{"formula": "monoclinic LuScP2O8", "sg": "P2/c", "case": "temperature: 300, mass of: Lu, mass: 45.0", "xc": "Boltzmann equation in PET-MAD, on a structure that the potential relaxed and DFT didn't, with Lu's mass set to 45", "average κL at 300 K (MLIP, BTE, one element's mass modified) [W/mK]": 11.55, "phonon thermal conductivity κph in the best heat-conducting direction at 300 K with the mass of one atomic species altered (Boltzmann transport, machine learning interatomic potential) [W/mK]": 15.59, "smallest eigenvalue of κ_lat (MLIP, phonon BTE, T = 300 K, one element's mass altered) [W/mK]": 9.32, "ratio of maximum to minimum directional lattice thermal conductivity at 300 K from the Boltzmann transport equation with a machine learning potential and a modified atomic mass for one element": 1.67, "average κL at 300 K without isotope scattering (MLIP, BTE, one element's mass altered) [W/mK]": 11.57, "mean frequency-normalised phonon broadening at 300 K from Boltzmann transport using an ML force field with one element's atomic mass artificially changed [%]": 1.2}
{"formula": "tetragonal Li2Th3Sb2O4", "sg": "I4/mmm", "case": "temperature: 300, mass of: Sb, mass: 74.9", "xc": "Boltzmann equation in PET-MAD, on a structure that the potential relaxed and DFT didn't, with Sb's mass set to 74.9", "average κL at 300 K (MLIP, BTE, one element's mass modified) [W/mK]": 6.43, "phonon thermal conductivity κph in the best heat-conducting direction at 300 K with the mass of one atomic species altered (Boltzmann transport, machine learning interatomic potential) [W/mK]": 8.23, "smallest eigenvalue of κ_lat (MLIP, phonon BTE, T = 300 K, one element's mass altered) [W/mK]": 2.82, "ratio of maximum to minimum directional lattice thermal conductivity at 300 K from the Boltzmann transport equation with a machine learning potential and a modified atomic mass for one element": 2.92, "average κL at 300 K without isotope scattering (MLIP, BTE, one element's mass altered) [W/mK]": 6.62, "mean frequency-normalised phonon broadening at 300 K from Boltzmann transport using an ML force field with one element's atomic mass artificially changed [%]": 1.6}